Computed values

1. ordered BiAl₀.₅Ga₀.₅O₃ (Cm): LAK (remark: doubtful: it includes the strain energy of another functional's geometry) mixing energy relative to BiGaO₃ and BiAlO₃ in the Cm structure 3.577 meV/atom